Simulation summary

Within WC, a (10$\bar{1}$0) slab of Ag-In compound Ag$_{3}$In in P6$_{3}$/mmc (10.2 Å film) (remark: doubtful) is found to have a density of states within about 0.2 eV of the Fermi energy of 0.321 states/eV per atom.
A (110) slab of Pt-Pd-Zn compound Pt$_{4}$Pd$_{4}$Zn in I4/mmm (17.4 Å film) was studied in WC, where its density of states within about 0.2 eV of the Fermi energy equals 1.248 states/eV per atom.
Rb$_{2}$NaTlF$_{6}$ (rubidium sodium thallium fluoride) in Fm$\bar{3}$m was studied in HSE12s, where its calculated largest E$_{g}$ near the Fermi energy equals 6.277 eV and its calculated occupied-unoccupied gap equals 6.277 eV.
YTi2Rh3 in P4/mmm was studied in DFT (r2SCAN), where its cell volume per atom equals 16.5 Å3/atom.